Calculated properties

4H-polytype SiC, (000-1) surface with bilayer steps, remaining dangling bonds terminated by H, reaction C3H8(g) → CH(CH3)2* + H* (dissociative adsorption) at two neighbouring atoms of a step's edge (bare Si and bare Si), 2.62 nm² supercell; rev-vdW-DF2//r2SCAN+rVV10 (remark: r2SCAN+rVV10 missed its lab check on barriers; a spin crossing wasn't calculated); backward reaction barrier 2.89 eV
SiO<sub>2</sub> on fully strained Si<sub>0.5</sub>Ge<sub>0.5</sub>(001) (a<sub>∥</sub> = a_Si), Si dangling bond (backed by two Si and one Ge, a model of the Pb1 centre) near the interface, 1.0 Å into the Si0.5Ge0.5 from interface 1, total charge +1, reaction: Si-H + H in a bond of the channel → bare Si + H2; hybrid DFT (HSE06) (remark: one path at one site in one model; this method missed its lab check); activation energy for the reverse reaction, E<sub>a</sub>,r 0.70 eV
O vacancy near the amorphous Al<sub>2</sub>O<sub>3</sub>/β-Ga<sub>2</sub>O<sub>3</sub>(-201) interface, 3.3 Å into the β-Ga2O3 from interface 1, total charge +1, reaction: H in the O vacancy → the vacancy + H on a nearby anion; hybrid DFT (HSE06) (remark: one path at one site in one model; the products have a lower arrangement; not checked against measurements); activation energy for the reverse reaction, E<sub>a</sub>,r 0.43 eV; reaction energy 1.99 eV
amorphous InGaZnO4 with 6.9 OH per nm², reaction O-H* + SiH3(NiPr2) → O-SiH3* + HNiPr2 (first ligand exchange), 1.16 nm² cell; HSE06-D3(BJ)//r2SCAN+rVV10 (remark: r2SCAN+rVV10 missed its lab check on barriers; a higher saddle may lie on the way; one patch of a glass that a learned potential made; the by-product is still bonded); E<sub>a</sub>,rev (from adsorbed products) 0.91 eV
H-terminated Ge(100)-(2×1) (one H per dimer atom), etch step (*Ge)GeF3 + HF(g) → *GeH + GeF4(g) (HF breaking the last Ge-Ge back bond; once the site has reacted with 2 HF), cell area 1.28 nm²; RPBE//r2SCAN+rVV10 (remark: r2SCAN+rVV10 missed its lab check on barriers; a lower path may exist; may include the relief of strain in an etched pit); E<sub>a</sub>,rev (from adsorbed products) 1.16 eV
a Ge dangling bond (backed by three O) near the interface of GeO2 on Ge(001), 3.7 Å into the amorphous GeO2 from interface 2, total charge 0, reaction: Ge• + NH3 → Ge-NH2 + H; hybrid DFT (HSE06) (remark: one path at one site in one model; the bonds that change differ from those named; an end point may not be fully relaxed; the end is hardly a minimum; the products have a lower arrangement; not checked against measurements); activation energy for the reverse reaction, E<sub>a</sub>,r 0.01 eV
a regular In-O bond near the interface of amorphous Al2O3 on amorphous InGaZnO4, 3.3 Å into the amorphous InGaZnO4 from interface 2, total charge 0, reaction: In-O + H2O → In-OH + H-O; HISS (remark: one path at one site in one model; may include a change elsewhere in the stack; the products have a lower arrangement; not checked against measurements); activation energy for the reverse reaction, E<sub>a</sub>,r 0.09 eV; reaction energy 0.41 eV
twofold-coordinated N with a dangling bond (bonded to two Si) near the Si<sub>3</sub>N<sub>4</sub>/Si(001) interface, 0.0 Å into the Si from interface 2, total charge +1, reaction: among the atoms of N-H + H in a bond of the channel, a step that breaks Si-H and Si-H and forms Si-Si and N-H; DFT (r2SCAN) (remark: one path at one site in one model; a more direct path may be much lower; the same calculation in HSE06 missed its lab check); activation energy for the reverse reaction, E<sub>a</sub>,r 2.14 eV